First-principles data

compound	space group	case	method	remark	result
asymmetric (1 -2 11)/(6 1 -11) GB with 78° misorientation in Os2Al3-type Ru2Al3	-	-	r²SCAN	not checked against measurements	grain boundary energy 1.6 J/m²
diamond cubic Si	-	complex formed by a copper interstitial defect and a substitutional aluminum atom, charge 0, atom: Al with 1 Cu at 2.37 Å and 4 Si at 2.37 to 2.48 Å, part of the defect	r2SCAN ΔSCF	such values missed their lab check, which had only other elements; one k-point can split like atoms by about 0.3 eV	core-level Al 2p binding-energy shift (relative to Al on Si's site at charge -1) 0.64 eV; initial-state part of the Al 2p shift (relative to Al on Si's site at charge -1) 0.65 eV; final-state (screening) part of the Al 2p shift (relative to Al on Si's site at charge -1) -0.01 eV
gaseous NbF⁻	-	quartet, anion of: niobium monofluoride	r2SCAN-D4//ωB97X-D3(BJ)	a ground state's spin is unsure	electronic energy of the sextet relative to the quartet -0.13 eV
amorphous Al2O3 with 7.2×10¹⁴ OH/cm²	-	reaction O-H* + SiCl4 → O-SiCl3* + HCl, 1.11 nm² supercell, gas pressure 10 Pa	transition-state theory on r2SCAN+rVV10	this method missed its lab check on sticking probabilities; a higher saddle may lie on the way; includes a surface proton's move; one patch of a glass that a learned potential made; other bonds change too; the slab has a lower form	Arrhenius activation energy of the reaction from the adsorbed state (250 °C) 0.17 eV; log10 of the prefactor of the reaction from the adsorbed state in s⁻¹ (250 °C) 12.5; log10 of the rate constant of the reaction from the adsorbed state in s⁻¹ (250 °C) 10.9
wurtzite AlN with Mg on 16.7% of the cation sites and Si on 16.7% of the cation sites	-	(0001) film at +2% biaxial strain, one quasi-random Al32Mg8Si8N48 cell, single domain	LDA	not checked against measurements	elastic constant C11 331 GPa; elastic constant C12 110 GPa; elastic constant C13 108 GPa; elastic constant C33 279 GPa; elastic constant C44 115 GPa
α-cristobalite SiO2(101) with 4.9 F per nm²	-	etch step (*O)3SiF + HF(g) + H2O(g) → (*O)2SiF2 + *OH + H2O(g) (HF breaking the Si-O back bond, with H2O as the proton's relay), 1.63 nm² cell	RPBE//r2SCAN+rVV10	r2SCAN+rVV10 missed its lab check on barriers; a better way to the gas may need less; a lower path may exist	overall barrier (largest rise from any state to a later one, desorption included) 1.22 eV
adsorbate-free W (110) facet	-	surface W atom (bonded to 10 W, and to Al of the adsorbate; level with the adsorbate-free surface's top heavy atom; one of 2 alike) beside reacted AlCl3 (split into AlCl (on W) and 2 × Cl (on W)), 0.88 nm⁻² coverage	RPBE ΔSCF on r2SCAN+rVV10 geometries	its lab check passed, but had no case like this; other products may be lower	core-level W 4f7/2 binding energy (from the Fermi level, calibrated to one measured line) 30.97 eV; core-level W 4f7/2 binding-energy shift (relative to the substrate's own line) -0.42 eV
amorphous Ga-Zn-O with Ga:Zn = 2:1	-	Zn atom (bonded to 4 O; 3.10 Å from the defect) at an O vacancy (charge 0; the missing O was bonded to 1 Ga and 2 Zn; nearest metals Zn at 1.3 Å, Ga at 1.8 Å, Zn at 2.8 Å, Ga at 3.0 Å and Zn at 3.1 Å)	r²SCAN	such values missed their lab check; a learned potential made the glass; includes a lasting rearrangement of the glass	quadrupole coupling C_Q of ⁶⁷Zn 27.3 MHz; field-gradient asymmetry η 0.21
the gas-phase reaction CF3CHO → CF3 + HCO	-	-	ωB97M(2)//PBE0-D3(BJ)	not checked against measurements	reaction enthalpy at 298 K 347.0 kJ/mol
hydroxylated wurtzite ZnO(10-10) with 3.0 terminal OH, 3.0 bridging OH and 3.0 H2O per nm², with GaCl3 adsorbed	-	molecular adsorbate, areal density 0.75 nm⁻²	HSE06-D3//r2SCAN+rVV10	not checked against measurements; counts from the monomer, though the vapour can be largely dimers; a bond of the surface opens	adsorption energy (negative if bound) -2.15 eV
amorphous Ga2O3 with an O vacancy	-	model 5 (180 atoms/cell)	HISS + transition-state theory with r2SCAN prefactors	a learned potential made the glass; not checked against measurements	log10 of the defect's diffusivity in cm²/s (at 100 °C, Fermi level at the conduction band minimum, with trapping at charge 0) -47.7; log10 of the defect's diffusivity in cm²/s (at 200 °C, Fermi level at the conduction band minimum, with trapping at charge 0) -37.7; log10 of the defect's diffusivity in cm²/s (at 300 °C, Fermi level at the conduction band minimum, with trapping at charge 0) -31.2; log10 of the defect's diffusivity in cm²/s (at 400 °C, Fermi level at the conduction band minimum, with trapping at charge 0) -26.6
Fe_4 cluster on monolayer MoS2	-	unreacted with the surface	r2SCAN+rVV10 in VASP	this method missed its lab check; the flat form isn't level	energy of the heaped or upright form less the flat-lying form -0.78 eV
In-substituted GaN in the zinc blende structure, with an In cation site fraction of 8.33%	-	fully relaxed, single Ga44In4N48 SQS	r2SCAN+rVV10	-	effective coordination number of Ga 4.0; mean bond length of Ga 1.949 Å; effective coordination number of In 4.0; mean bond length of In 2.115 Å; effective coordination number of N 3.9; mean bond length of N 1.957 Å
bare (0001) face of ruthenium	-	reaction SiMe3(NHSiMe3) → hmds* + H* (by N-H scission; SiMe3(NHSiMe3) = hexamethyldisilazane), simulation cell cross-section 1.01 nm²	rev-vdW-DF2//r2SCAN+rVV10	r2SCAN+rVV10 missed its lab check on barriers	activation barrier (from the adsorbed state) 1.07 eV; transition-state energy (relative to the separated reactants) 0.31 eV
substitutional Pt at a top-layer Al site of the Al-terminated θ-CuAl2(001) surface	-	Pt moves off-site on relaxation	RPBE on rescaled rev-vdW-DF2 geometries	the same calculation in rev-vdW-DF2 missed its lab check on pure metals	substitution energy (Pt taken from solid Pt, Al returned to solid Al) -1.19 eV; segregation energy (from the like site 4.7 Å deep, negative if this site is favored) -0.16 eV
a free-standing (011) film of 8 cation layers cut from polar orthorhombic (Pca21) HfO2	-	polar axis c, 1×2 cell, with 1 × (OH⁻ added on the positive face and H⁺ added on the negative face) per 74 Å² cell	r2SCAN+rVV10	the same calculation in HSE06 missed its lab check; sensitive to the arrangement of H; the k-mesh can miss a band edge	ionisation energy (from the bulk band edge, polarization's positive face) 6.42 eV; ionisation energy (from the bulk band edge, polarization's negative face) 6.94 eV
amorphous InGaZnO4	-	H atom (of a hydroxyl; nearest O at 0.989 and 1.70 Å; its O has Zn at 1.92 Å (which has 3 O), Zn at 2.15 Å (5 O), In at 2.18 Å (7 O)) at interstitial H (charge -1; as a hydroxyl; nearest metals Zn at 2.5 Å, Zn at 2.6 Å, In at 2.6 Å, In at 2.8 Å and Ga at 2.9 Å)	LAK on r2SCAN geometries	such values missed their lab check, which had only other elements; a learned potential made the glass; metals trap two of the electrons, and in HSE06 such forms are almost never as stable as charge +1; includes a lasting rearrangement of the glass	quadrupole coupling C_Q of ²H 0.214 MHz; field-gradient asymmetry η 0.06
bare monoclinic ZrO2(-111)	-	surface O atom (bonded to 2 Zr, and to Al of the adsorbate; 0.1 Å above the adsorbate-free surface's top heavy atom; one of 2 alike) beside reacted AlCl3 (split into AlCl2 (on O and Zr) and Cl (on Zr)), coverage 0.75 per nm²	HSE06 ΔSCF on r2SCAN+rVV10 geometries	its lab check passed, but had no case like this; other products may be lower	core-level O 1s binding energy (from the vacuum level of the adsorbate-free surface, calibrated to one measured line) 535.42 eV; core-level O 1s binding-energy shift (relative to the substrate's own line) 0.24 eV
fluorite-type CoSi2	-	-	LAK	not checked against measurements	ballistic conductance per area (across the (001) plane) 0.781 ×10¹⁵ S/m²; ballistic conductance per area (across the (110) plane) 0.794 ×10¹⁵ S/m²; ballistic conductance per area (across the (111) plane) 0.819 ×10¹⁵ S/m²; ballistic conductance per area (mean over all planes) 0.798 ×10¹⁵ S/m²
Cu_1 on monolayer MoSe2	-	-	GGA-PBEsol	the same calculation in r2SCAN+rVV10 missed its lab check on barriers	hopping diffusion barrier in the easiest direction 0.326 eV
third transition state in the aqueous oxidation of the Si-Si bond of SiH2(OH)-SiH2OH (a cluster model of silicon) by H2O2	-	3 further explicit waters, etchant at 1 mol/L, multistep oxidation; at this point: 2 Si-O bonds form, Si-Si breaks, O-O breaks and 2 H transfers	B3LYP-D4/C-PCM	-	Si-Si distance (bond to the leaving group) 2.446 Å; magnitude of the imaginary frequency 490 cm-1; Si-O distance (forming bond) 2.975 Å; angle between the forming bond and the bond to the leaving group 90 degrees
amorphous Ga-Zn-O with Ga:Zn = 5:1	-	Ga atom (neighbours O at 1.83, 1.92 and 1.96 Å; H at 2.19 Å; nearest metal Ga at 2.87 Å; 1.34 Å from the defect) with the most spin in its sphere at an O vacancy holding one H (charge 0; as H on metal; the missing O was bonded to 3 Ga; nearest metals Ga at 1.3 Å, Ga at 1.7 Å, Ga at 2.8 Å, Ga at 3.3 Å and Ga at 3.5 Å)	HSE06 on r2SCAN geometries	a learned potential made the glass; this form is never the stable one in HSE06	net s spin on the atom (in its PAW sphere) 0.091 electrons; net p spin on the atom (in its PAW sphere) 0.076 electrons; net d spin on the atom (in its PAW sphere) 0.010 electrons
reaction HMe-amd* → Me-amd* + H* on Al-terminated RuAl(100)	-	HMe-amd: N,N'-dimethylacetamidine, Me-amd: N,N'-dimethylacetamidinate	r2SCAN+rVV10//rev-vdW-DF2	not checked against measurements	reaction energy (each species adsorbed separately) -0.65 eV
CdTe	F-43m	Hg on Cd's site at the coherent twin boundary on (111), a rotation twin, charge 0	PBEsol on r2SCAN geometries	not checked against measurements	segregation energy (on the site nearest the fault plane, negative if bound) 0.002 eV; segregation energy (on the lowest site near the fault, negative if bound) 0.001 eV